Simulation summary

Formula & Space group & Case & Method & Remark & Result \\
\hline
Mo3VTe8 & Pmm2 & Bi substituting for Te (site 2 of 4), 1 in 16 & rVV10 & - & a-axis length 3.621 Å; unit cell dimension b 13.83 Å; lattice parameter c 6.301 Å; average distance from the dopant site to its 3 nearest neighbors 2.904 Å; relative change in volume per atom -0.541 % \\
CaV$_2$O$_6$ & #12 & Ga at the vanadium position, substitution level 1/6 & hybrid DFT (HSE06) & doubtful & calculated largest energy gap near the Fermi level 2.504 eV \\
Lu$_2$Au$_2$In (100) surface & #127 & slab thickness = 7.7 Å & rMS-RPBEl & doubtful & DOS within ~0.2 eV of E$_F$ 0.647 states/eV per atom \\
MnGaSi & #139 & neutral Mn-on-Ga antisite, 30-atom host supercell & DFT (PBEsol) & - & DOS within ~0.4 eV of E$_F$ 0.662 states/eV per atom; near-E$_F$ spin polarization 2.92 %; total magnetic moment per cell 3.541 Bohr magnetons; largest single-site spin moment (m$_{max}$) 3.242 Bohr magnetons \\
cristobalite-type GeO$_2$ (100) surface & #92 & slab thickness = 7.5 Å & PBEsol+D3(BJ) & doubtful: it includes the strain energy of another functional's geometry & surface energy per unit area 0.33 J/m^2 \\
CaScSb (100) surface & #139 & slab thickness = 6.7 Å & DFT (PBEsol) & - & surface energy per unit area 0.97 J/m^2 \\
Rb3OI & Pm-3m & S substituting for I, 1 in 8 & r2SCAN+D4 & - & total magnetic moment per cell 1 Bohr magnetons; largest single-site spin moment (m$_{max}$) 0.138 Bohr magnetons \\
Ti4Co7Ge6 & Im-3m & neutral Ge vacancy, 34-atom cell & DFT (r2SCAN) & - & DOS within ~0.4 eV of E$_F$ 0.606 states/eV per atom \\
AsP$_3$ & #6 & freestanding sheet, layer count 1 & HSE12 & doubtful & CBM depth below vacuum 3.67 eV \\
Hf2ZrIr9 & P4/mmm & - & MS-PBEl & - & DOS within ~0.4 eV of E$_F$ 0.717 states/eV per atom \\
Mg$_3$VRh$_4$ (110) surface & #123 & slab thickness = 10.8 Å & DFT (PBEsol) & - & work function 4.44 eV \\
InGaS$_3$ & #36 & - & HSEsol & - & threshold energy for strong absorption (10 per micrometer) 3.606 eV; reflectance R at λ = 589 nm 19.98 %; optical constant n at 589 nm 2.616; extinction coefficient at 589 nm 0.000; optical constant n at 193 nm 2.795; extinction coefficient at 193 nm 1.692 \\